According to RPBE + transition-state theory with r²SCAN vibrations, CuAl [C2/m] (0.2 at.% excess Cu, cell with β = 125°) (remark: the same calculation in r2SCAN missed its lab check on diffusion in compounds; leaves out a mechanism that could be faster; a lower path may exist) has an activation energy for net-transport (not tracer) diffusion of Cu along the a axis at 300 °C of 1.63 eV, a lg D of Cu parallel to a at 100 °C, mass-transport diffusivity rather than tracer diffusivity, D in cm² s⁻¹ of -22.0, a lg D of Cu parallel to a at 300 °C, mass-transport diffusivity rather than tracer diffusivity, D in cm² s⁻¹ of -14.2 and a lg D of Cu parallel to a at 400 °C, mass-transport diffusivity rather than tracer diffusivity, D in cm² s⁻¹ of -12.1.